DFT results

Q: What does r2SCAN give for an O atom (bonded to 4 Zn; 1.80 Å from the defect) at interstitial H (charge -1; as a hydroxyl; nearest metals Zn at 2.5 Å, Zn at 2.5 Å, Zn at 2.6 Å, Zn at 2.7 Å and In at 2.9 Å) in a-InZnO (In:Zn = 1:5) (remark: such values missed their lab check; a learned potential made the glass; it may ionize in a larger cell; metals trap two of the electrons, and in HSE06 such forms are almost never as stable as charge +1; includes a lasting rearrangement of the glass)?
A: The nuclear quadrupole coupling constant C_Q of ¹⁷O is -2.22 MHz and the quadrupolar asymmetry parameter ηQ is 0.42.

Task: estimate the HSE06 on r2SCAN geometries result for an O atom (bonded to 3 In and 2 Zn at 2.02 to 2.42 Å) in a-InZnO (In:Zn = 1:2) (pristine structure from quench run 4) (remark: such values missed their lab check; a learned potential made the glass).
Answer: nuclear quadrupole coupling constant C_Q of ¹⁷O -2.48 MHz

Q: What does r2SCAN give for an O atom (bonded to 1 In and 3 Zn; 3.20 Å from the defect) at an O vacancy holding two H (charge 0; as two H on metals; the missing O was bonded to 1 In and 3 Zn; nearest metals In at 2.0 Å, Zn at 2.1 Å, Zn at 2.1 Å, Zn at 2.3 Å and In at 3.3 Å) in a-InZnO (In:Zn = 1:3) (remark: such values missed their lab check; a learned potential made the glass; the sign means little, as η is near 1)?
A: The nuclear quadrupole coupling constant C_Q of ¹⁷O is -2.59 MHz and the quadrupolar asymmetry parameter ηQ is 0.90.

Q: What does HSE06 on r2SCAN geometries give for an O atom (bonded to 2 In and 1 Ga; to 3 In and 1 Ga without the defect; 3.82 Å from the defect) at interstitial H (charge -1; as H on metal; nearest metals Ga at 1.8 Å, In at 2.0 Å, In at 2.7 Å, Ga at 3.2 Å and In at 3.4 Å) in a-InGaO (In:Ga = 1:2) (remark: such values missed their lab check; a learned potential made the glass; usually not the lowest form at this charge)?
A: The nuclear quadrupole coupling constant C_Q of ¹⁷O is 4.11 MHz.

Task: estimate the r2SCAN result for an O atom (bonded to 2 Ga and 1 Zn; 3.36 Å from the defect) at interstitial H (charge -1; as a hydroxyl; nearest metals Ga at 2.4 Å, Ga at 2.5 Å, Ga at 2.6 Å, Ga at 2.6 Å and Ga at 2.9 Å) in a-GaZnO (Ga:Zn = 5:1) (remark: such values missed their lab check; a learned potential made the glass; metals trap two of the electrons; includes a lasting rearrangement of the glass).
Answer: nuclear quadrupole coupling constant C_Q of ¹⁷O 4.89 MHz and quadrupolar asymmetry parameter ηQ 0.73

Q: What does LAK on r2SCAN geometries give for an O atom (bonded to 2 Ga and 1 Zn; 3.08 Å from the defect) at an O vacancy holding one H (charge -1; as H on metal; the missing O was bonded to 1 Ga and 2 Zn; nearest metals Ga at 1.7 Å, Zn at 2.0 Å, Zn at 2.3 Å, Zn at 2.8 Å and Ga at 3.6 Å) in a-GaZnO (Ga:Zn = 1:1) (remark: such values missed their lab check; a learned potential made the glass; it may ionize in a larger cell; metals trap two of the electrons)?
A: The nuclear quadrupole coupling constant C_Q of ¹⁷O is 4.54 MHz.

Task: estimate the LAK on r2SCAN geometries result for an O atom (bonded to 2 In and 2 Zn; 3.80 Å from the defect) at an O vacancy (charge +2; the missing O was bonded to 3 In and 1 Zn; nearest metals In at 2.3 Å, Zn at 2.4 Å, In at 2.7 Å, In at 2.8 Å and In at 3.0 Å) in a-InZnO (In:Zn = 2:1) (remark: such values missed their lab check; a learned potential made the glass; includes a lasting rearrangement of the glass).
Answer: nuclear quadrupole coupling constant C_Q of ¹⁷O 2.51 MHz

Task: estimate the r2SCAN result for an O atom (bonded to 1 In and 3 Zn; 3.87 Å from the defect) at interstitial H (charge -1; as a hydroxyl; nearest metals Zn at 2.2 Å, In at 2.4 Å, In at 2.6 Å, Zn at 2.7 Å and Zn at 2.8 Å) in non-crystalline In–Ga–Zn oxide with [In]:[Ga]:[Zn] = 2:1:3 (remark: such values missed their lab check; a learned potential made the glass; it may ionize in a larger cell; metals trap two of the electrons, and in HSE06 such forms are almost never as stable as charge +1; the sign means little, as η is near 1).
Answer: nuclear quadrupole coupling constant C_Q of ¹⁷O 1.67 MHz and quadrupolar asymmetry parameter ηQ 0.94